DFT results

According to r2SCAN meta-GGA, a (20-3)-oriented surface of Ti2V3C4 (C2/m, no. 12) has a surface energy γ of 2.08 J/m2.
At the r2SCAN meta-GGA level, the (110) surface of CdIn2SnAs4 (I-42m) shows a surface energy γ of 0.57 J/m2.
At the r2SCAN meta-GGA level, a (011)-oriented surface of YPtCu (Cmcm, no. 63) shows a surface energy γ of 1.27 J/m2.
At the r2SCAN meta-GGA level, a (103)-oriented surface of Cu2Au5 (I4/mmm, no. 139) shows a surface energy γ of 1.12 J/m2.
According to r2SCAN+rVV10, a (10-13)-oriented surface of SbTeBr (P3m1, no. 156) has a surface energy γ of 0.30 J/m2.
According to r2SCAN meta-GGA, a (105)-oriented surface of Th3Bi2N2 (I4/mmm, no. 139) has a surface energy γ of 0.73 J/m2.
According to r2SCAN meta-GGA, a (211)-oriented surface of Co5SiB2 (I4/mcm, no. 140) has a surface energy γ of 2.52 J/m2.
At the r2SCAN meta-GGA level, a (100)-oriented surface of A15 Mo3Si shows a surface energy γ of 2.78 J/m2.
At the r2SCAN meta-GGA level, a (20-1)-oriented surface of PtIn (C2/m, no. 12) shows a surface energy γ of 1.24 J/m2.
At the r2SCAN meta-GGA level, the (20-21) surface of ScPd2B (P6222) shows a surface energy γ of 1.85 J/m2.
According to r2SCAN meta-GGA, a (211)-oriented surface of LiGeBO4 (I-4, no. 82) (remark: may be polar) has a surface energy γ of 1.51 J/m2.
At the r2SCAN meta-GGA level, a (001)-oriented surface of ZnGaAlO4 (Imma, no. 74) shows a surface energy γ of 1.44 J/m2.
At the r2SCAN+rVV10 level, a (100)-oriented surface of Hg2ZnTeSe2 (Cmc21, no. 36) shows a surface energy γ of 0.27 J/m2.
At the r2SCAN meta-GGA level, a (100)-oriented surface of BaTe3 (P-421m, no. 113) shows a surface energy γ of 0.27 J/m2.
According to r2SCAN meta-GGA, a (100)-oriented surface of HfTa3N6 (P21/m, no. 11) has a surface energy γ of 2.19 J/m2.
At the r2SCAN meta-GGA level, a (11-21)-oriented surface of La2Mn3Cu9As7 (P-6, no. 174) shows a surface energy γ of 0.95 J/m2.
According to r2SCAN meta-GGA, a (01-18)-oriented surface of CdGaSbS (R3m, no. 160) has a surface energy γ of 0.48 J/m2.
According to r2SCAN+rVV10, a (21-34)-oriented surface of BiInTe2 (R-3m, no. 166) has a surface energy γ of 0.42 J/m2.
At the r2SCAN+rVV10 level, a (121)-oriented surface of BeCdSn2P4 (I-4, no. 82) shows a surface energy γ of 0.92 J/m2.
According to r2SCAN meta-GGA, a (110)-oriented surface of Mn2Pt5Ga (Cmmm, no. 65) has a surface energy γ of 1.87 J/m2.
According to r2SCAN meta-GGA, a (331)-oriented surface of C15 CaAl2 has a surface energy γ of 1.00 J/m2.
According to r2SCAN+U, the (010) surface of columbite-type NiV2O6 (Pbcn) has a surface energy γ of 0.72 J/m2.
At the r2SCAN meta-GGA level, a (311)-oriented surface of Sc2Ni6B (Fm-3m, no. 225) shows a surface energy γ of 2.06 J/m2.
According to r2SCAN meta-GGA, a (112)-oriented surface of MgPt2Si2 (P4/nmm, no. 129) has a surface energy γ of 0.84 J/m2.